Computed values

crystal	symmetry	system	functional	volume of the crystal at 600 K, by ab initio dynamics [Å³ per atom]
Sc6Ni2In	Immm	temperature: 600, phases: crystal	r2SCAN	20.93